Simulation summary

PBE0-D3(BJ)/SMD//B3LYP-D4 with no outer waters and a literature proton hydration energy gives the reaction [CuF(H2O)5]⁺ ⇌ [CuF(OH)(H2O)3] + H2O + H⁺ in aqueous solution (remark: the same calculation in ωB97M-V/SMD missed its lab check; the method's mean absolute error on like measurements is 4.1 log units) a pKa at 25 °C of 7.6. LC-ωPBE-D3(BJ)/SMD//B3LYP-D4 with no outer waters and a literature proton hydration energy predicts that the aqueous equilibrium [Ag(NH3)(H2O)3]⁺ ⇌ [Ag(NH3)(OH)] + 2 H2O + H⁺ (remark: the same calculation in ωB97M-V/SMD missed its lab check; the method's mean absolute error on like measurements is 4.1 log units) has a pKa at 25 °C of 9.1. ωB97M-V/C-PCM//B3LYP-D4 with no outer waters and a literature proton hydration energy predicts that the solution-phase equilibrium [Pd(OH)3(H2O)]⁻ ⇄ [Pd(OH)4]²⁻ + H⁺ (solvent: water) (remark: the same calculation in ωB97M-V/SMD missed its lab check) has a pKa at 25 °C of 16.3. r2SCAN-D4/SMD//B3LYP-D4 with 12 explicit outer waters predicts that the aqueous-phase deprotonation reaction [Al(C4H5O6)(H2O)4]²⁺ → [Al(C4H4O6)(H2O)4]⁺ + H⁺ (ligand, in any protonation state: L-tartrate) (remark: the same calculation in ωB97M-V/SMD missed its lab check; the method's mean absolute error on like measurements is 2.6 log units) has a pKa at 25 °C of -1.1. PBE0-D3(BJ)/SMD//B3LYP-D4 with no outer waters and a literature proton hydration energy gives the aqueous equilibrium [Fe(C2H7NO)(H2O)5]³⁺ ⇌ [Fe(C2H6NO)(H2O)4]²⁺ + H2O + H⁺ (ligand, in any protonation state: ethanolamine) (remark: the same calculation in ωB97M-V/SMD missed its lab check; the method's mean absolute error on like measurements is 4.1 log units) a pKa at 25 °C of -0.9. PBE0-D3(BJ)/SMD//B3LYP-D4 with no outer waters and a literature proton hydration energy gives the aqueous equilibrium [Cu(SO4)(H2O)3]⁻ ⇌ [Cu(SO4)(OH)]²⁻ + 2 H2O + H⁺ (ligand, in any protonation state: sulfate) (remark: the same calculation in ωB97M-V/SMD missed its lab check; the method's mean absolute error on like measurements is 4.1 log units) a pKa at 25 °C of 9.0. ωB97M-V/SMD//B3LYP-D4 with 12 explicit outer waters plus a DLPNO-CCSD(T) correction found without them gives the aqueous-phase deprotonation reaction [Pt(NH3)(H2O)3]²⁺ → [Pt(NH3)(OH)(H2O)2]⁺ + H⁺ (remark: the same calculation in ωB97M-V/SMD missed its lab check; the method's mean absolute error on like measurements is 1.9 log units) a pKa at 25 °C of 2.4. DLPNO-CCSD(T)/CBS//B3LYP-D4 plus ωB97M-V/SMD solvation with no outer waters and a literature proton hydration energy gives the reaction [GaCl2(H2O)4]⁺ ⇌ [GaCl2(OH)(H2O)2] + H2O + H⁺ in aqueous solution (remark: the same calculation in ωB97M-V/SMD missed its lab check; the method's mean absolute error on like measurements is 4.4 log units) a pKa at 25 °C of -2.5. DLPNO-CCSD(T)/CBS//B3LYP-D4 plus ωB97M-V/SMD solvation with no outer waters and a literature proton hydration energy predicts that the dissociation of [Hf(OH)2(H2O)6]²⁺ into [Hf(OH)3(H2O)4]⁺, H2O and H⁺ in water (remark: the same calculation in ωB97M-V/SMD missed its lab check; the method's mean absolute error on like measurements is 4.4 log units) has a pKa at 25 °C of -1.1. ωB97M-V/C-PCM//B3LYP-D4 with no outer waters and a literature proton hydration energy predicts that the aqueous-phase reaction SbCl(OH)2 + H2O → SbCl(OH)3⁻ + H⁺ (remark: the same calculation in ωB97M-V/SMD missed its lab check) has a pKa at 25 °C of 0.3. r2SCAN-D4/SMD//B3LYP-D4 with 12 explicit outer waters predicts that the aqueous equilibrium [ZrF(OH)3(H2O)2] ⇌ [ZrF(OH)4(H2O)]⁻ + H⁺ (remark: the same calculation in ωB97M-V/SMD missed its lab check; the method's mean absolute error on like measurements is 2.6 log units) has a pKa at 25 °C of 2.8. DLPNO-CCSD(T)/CBS//B3LYP-D4 plus ωB97M-V/SMD solvation with no outer waters and a literature proton hydration energy gives the aqueous equilibrium [Zr(OH)(H2O)6]³⁺ + H2O ⇌ [Zr(OH)2(H2O)6]²⁺ + H⁺ (remark: the same calculation in ωB97M-V/SMD missed its lab check; the method's mean absolute error on like measurements is 4.4 log units) a pKa at 25 °C of -2.5. PBE0-D3(BJ)/SMD//B3LYP-D4 with 12 explicit outer waters predicts that the aqueous-phase deprotonation reaction [Ce(H3SiO4)(H2O)7]²⁺ → [Ce(H3SiO4)(OH)(H2O)6]⁺ + H⁺ (ligand, in any protonation state: silicate) (remark: the same calculation in ωB97M-V/SMD missed its lab check; the method's mean absolute error on like measurements is 2.2 log units) has a pKa at 25 °C of 10.4. DLPNO-CCSD(T)/CBS//B3LYP-D4 plus ωB97M-V/SMD solvation with no outer waters and a literature proton hydration energy predicts that the acid dissociation [Si(C3H2O4)(C3H3O4)(OH)(H2O)2] ⇌ [Si(C3H2O4)2(OH)(H2O)]⁻ + H2O + H⁺ in aqueous solution (ligand, in any protonation state: malonate) (remark: the same calculation in ωB97M-V/SMD missed its lab check; the method's mean absolute error on like measurements is 4.4 log units) has a pKa at 25 °C of -6.9. ωB97M-V/SMD//B3LYP-D4 with no outer waters and a literature proton hydration energy predicts that the aqueous-phase deprotonation reaction [MnCl(H2O)5]²⁺ → [MnCl(OH)(H2O)4]⁺ + H⁺ (remark: this method missed its lab check; the method's mean absolute error on like measurements is 4.1 log units) has a pKa at 25 °C of -7.6 and a standard Gibbs energy of reaction at 25 °C of -43.4 kJ/mol. r2SCAN-D4/SMD//B3LYP-D4 with 12 explicit outer waters gives the reaction [Ru(C4H4O6)(H2O)4]⁺ ⇌ [Ru(C4H3O6)(H2O)3] + H2O + H⁺ in aqueous solution (ligand, in any protonation state: L-tartrate) (remark: the same calculation in ωB97M-V/SMD missed its lab check; the method's mean absolute error on like measurements is 2.6 log units) a pKa at 25 °C of 2.0.